Simulation summary

wurtzite-stannite Cu2MgS4Sn was studied in r²SCAN, where its bulk modulus K equals 71 GPa.